r2SCAN+rVV10 gives monoclinic P21/c HfO2 with 6.25% cation-site Ba doping and 3.12% of O sites vacant for charge compensation (epitaxially strained to the (111) plane of the polar phase at +2% biaxial strain, in its own lowest-energy orientation, single Hf30Ba2O62 SQS) (remark: the monoclinic phase is strongly distorted) a mean Bader net atomic charge on barium of 1.56 e, a mean Bader net atomic charge on hafnium of 2.72 e and a mean Bader net atomic charge on oxygen of -1.37 e.